Calculated properties

HISS gives a W-on-Hf substitution (W_Hf) in m-hafnium oxide (net magnetization 0 μB (q = +2), 1 μB (q = +1)) (remark: such values missed their lab check) an emission FWHM at 0 K for electron capture in charge state +2 of 0.58 eV.

DD-r2SCAN predicts that a Si-site vacancy (V_Si) in beta-silicon nitride (net magnetization 1 μB (q = -1), 0 μB (q = -2)) (remark: such values missed their lab check) has an emission FWHM at 0 K for electron capture in charge state -1 of 0.67 eV and an emission FWHM at 0 K for hole capture in charge state -2 of 0.55 eV.